Computed values

β-Si3N4(0001) with surface densities of 6.0 NH2/nm² and 6.0 NH/nm², etch step (*N)SiF3 + HCl(g) + H2O(g) → *NH + H2O(g) + SiClF3(g) (HCl breaking the last Si-N back bond, with H2O as the proton's relay; once the site has reacted with 2 HF; the site also has a dative bond), A = 1.50 nm² per surface cell / HSE06-D3(BJ)//r2SCAN+rVV10 (remark: not checked against measurements; a proton is already shared or passed in the adsorbed state; the reference surface relaxed to a lower form) / ΔE_co-ads of the two molecules prior to reaction (negative means binding) -1.72 eV